Formula	System	Method	Remark	Result
Rh(acac)(cod) adsorbed on Rh(211) precovered with 11.2 B per nm²	1.78 nm² cell, acac: acetylacetonate, cod: 1,5-cyclooctadiene	rev-vdW-DF2	the surface itself rearranges	net Bader charge of the adsorbate -0.66 e; adsorbate-induced work function change -1.08 eV; wavenumber of the stiffest harmonic adsorbate mode 3033 cm^-1
SiH2CH3 adsorbed on Si-terminated IrSi(011) (axes b < a < c) precovered with 2.5 CH2CHCH2 per nm²	1.57 nm² cell	rev-vdW-DF2	-	net Bader charge of the adsorbate 0.54 e; adsorbate-induced work function change -0.07 eV; wavenumber of the stiffest harmonic adsorbate mode 3011 cm^-1
Al(CH3)2Cl adsorbed on Al/Ir-terminated IrAl(110) precovered with 3.9 Al per nm²	1.02 nm² cell	rev-vdW-DF2	it may split as it lands	net Bader charge of the adsorbate -0.32 e; adsorbate-induced work function change 0.38 eV; wavenumber of the stiffest harmonic adsorbate mode 3011 cm^-1
Ir(100) with adsorbed CCCH2CHC(O)O	-	rev-vdW-DF2	-	net Bader charge of the adsorbate -1.11 e; ΔΦ_ads at an area of 1.19 nm² per adsorbate -0.58 eV; wavenumber of the stiffest harmonic adsorbate mode 3053 cm^-1
CH2CCHC on Si-terminated HfSi(210) (b < c < a setting)	-	rev-vdW-DF2	-	net Bader charge of the adsorbate -2.49 e; ΔΦ_ads at an area of 1.07 nm² per adsorbate 0.05 eV; wavenumber of the stiffest harmonic adsorbate mode 3027 cm^-1
SiMe3(NMe2) adsorbed on hydroxylated monoclinic ZrO2(001), with 7.5 bridging OH per nm²	coverage 0.93 per nm², intact	r2SCAN+rVV10	-	net Bader charge of the adsorbate 0.08 e; ΔE_vac on adsorption -0.70 eV
OH on the rutile GeO2 (110) surface, bare	coverage 0.93 per nm², intact	r2SCAN+rVV10	a self-trapped state could be lower; the gap nearly closes, so it's sensitive to the cell and method	net Bader charge of the adsorbate -0.50 e; ΔE_vac on adsorption 0.12 eV; adsorbate spin magnetic moment from Hirshfeld partitioning (absolute value) 0.14 μB
OH(ads) on freestanding ML-MoSe2	coverage 0.66 per nm², intact	r2SCAN+rVV10	at best metastable, as a reacted form is lower in r2SCAN+rVV10	net Bader charge of the adsorbate -0.38 e; ΔE_vac on adsorption 0.02 eV; adsorbate spin magnetic moment from Hirshfeld partitioning (absolute value) 0.42 μB
Al(N(CH3)2)3 adsorbed on Al-terminated θ-CuAl2(001) precovered with 2.2 Me-amd per nm²	1.83 nm² cell, Me-amd: N,N'-dimethylacetamidinate	rev-vdW-DF2	the layer rearranges into a higher form than its reference, and a lower one may exist; the layer has a lower arrangement that the search missed	net Bader charge of the adsorbate -0.93 e; adsorbate-induced work function change 0.01 eV; wavenumber of the stiffest harmonic adsorbate mode 3024 cm^-1
Al(CH3CH(CH2)CH3)3 adsorbed on Al-terminated RuAl(100) precovered with 1.9 (EtCp) per nm²	1.61 nm² cell	rev-vdW-DF2	the layer rearranges into a lower form than its reference	net Bader charge of the adsorbate -0.06 e; adsorbate-induced work function change 0.47 eV; wavenumber of the stiffest harmonic adsorbate mode 3002 cm^-1
AlMe2(OiPr) adsorbed on 4H-SiC(0001), with one H on each top Si atom	coverage 1.02 per nm², intact	r2SCAN+rVV10	-	net Bader charge of the adsorbate -0.01 e; ΔE_vac on adsorption 0.09 eV
acetic acid adsorbed on α-quartz SiO2(10-10) with 7.6 vicinal silanols per nm²	coverage 0.76 per nm², intact	r2SCAN+rVV10	-	net Bader charge of the adsorbate 0.01 e; ΔE_vac on adsorption -0.44 eV
InMe3 adsorbed on Pt(111), with a quarter layer of O in fcc hollows (2×2)	coverage 0.94 per nm², intact	r2SCAN+rVV10	at best metastable, as a reacted form is lower in r2SCAN+rVV10	net Bader charge of the adsorbate 0.10 e; work function shift upon adsorption -0.22 eV
Ta(NtBu)(NEt2)3 adsorbed on Si(100)-(2×1), with one F on each dimer atom	coverage 0.42 per nm², intact	r2SCAN+rVV10	at best metastable, as a reacted form is lower in r2SCAN+rVV10	net Bader charge of the adsorbate 0.17 e; ΔE_vac on adsorption -1.05 eV
CH2C(CH)NCCHN adsorbed on Co/Si-terminated CoSi2(110)	-	rev-vdW-DF2	-	net Bader charge of the adsorbate -3.50 e; ΔΦ_ads at an area of 1.21 nm² per adsorbate -0.52 eV; wavenumber of the stiffest harmonic adsorbate mode 3044 cm^-1
OH on Cl-precovered Mo(321) (7.2 Cl/nm²)	1.11 nm² cell	rev-vdW-DF2	-	net Bader charge of the adsorbate -0.55 e; adsorbate-induced work function change -0.13 eV; wavenumber of the stiffest harmonic adsorbate mode 3603 cm^-1
N2O adsorbed on GaN(0001), with NH2 on three in four of the top Ga atoms and NH3 on the rest	coverage 0.95 per nm², intact	r2SCAN+rVV10	the slab has an unscreened polarization field	net Bader charge of the adsorbate -0.02 e; ΔE_vac on adsorption 0.01 eV
adsorbed CH4 on a hydroxylated α-Al2O3(1-102) slab with 4.1 terminal OH and 4.1 bridging OH per square nanometre	coverage 0.82 per nm², intact	r2SCAN+rVV10	-	net Bader charge of the adsorbate 0.00 e; ΔE_vac on adsorption 0.00 eV
trisilylamine adsorbed on bare monoclinic HfO2(001)	coverage 0.95 per nm², intact	r2SCAN+rVV10	the surface is metastable, as it has a lower form; at best metastable, as a reacted form is lower in r2SCAN+rVV10; a bond of the surface opens	net Bader charge of the adsorbate 0.23 e; ΔE_vac on adsorption -0.26 eV
SiFI adsorbed on the Si-terminated Mo5Si3(110) surface	-	rev-vdW-DF2	-	net Bader charge of the adsorbate -0.23 e; ΔΦ_ads at an area of 1.01 nm² per adsorbate 0.46 eV; wavenumber of the stiffest harmonic adsorbate mode 796 cm^-1
ScCp2Cl adsorbed on Al/Sc-terminated Al3Sc(111) precovered with 6.9 Cl per nm²	2.03 nm² cell	rev-vdW-DF2	an adsorbed state may be short-lived	net Bader charge of the adsorbate 0.04 e; adsorbate-induced work function change -0.80 eV; wavenumber of the stiffest harmonic adsorbate mode 3155 cm^-1
adsorbed N atom on NH-precovered Ru(10-15), NH precoverage 8.9 × 10¹⁴ cm⁻²	1.35 nm² cell	rev-vdW-DF2	the layer rearranges into a higher form than its reference, and a lower one may exist	net Bader charge of the adsorbate -0.87 e; adsorbate-induced work function change 0.06 eV; wavenumber of the stiffest harmonic adsorbate mode 550 cm^-1
Si2Cl6 adsorbed on bare GaAs(110)	coverage 0.74 per nm², intact	r2SCAN+rVV10	at best metastable, as a reacted form is lower in r2SCAN+rVV10	net Bader charge of the adsorbate -0.07 e; ΔE_vac on adsorption -0.18 eV
AlH2 adsorbed on Al/Cu-terminated η2-CuAl(001) (axes b < c < a)	-	rev-vdW-DF2	-	net Bader charge of the adsorbate -0.73 e; ΔΦ_ads at an area of 1.23 nm² per adsorbate 0.08 eV; wavenumber of the stiffest harmonic adsorbate mode 1375 cm^-1